{"compound": "W-for-Si substitution at the (101) twin boundary of MnP-structure NiSi", "system": "solute concentration per unit boundary area: 1.98 nm⁻²", "method": "DFT (r2SCAN)", "remark": "a lower structure may exist", "closest W-Ni approach [Å]": 2.41, "closest W-Si approach [Å]": 2.83, "Q_Bader of solute W [e]": 0.88, "GB expansion along the plane normal, referenced to the clean GB [Å]": 0.03}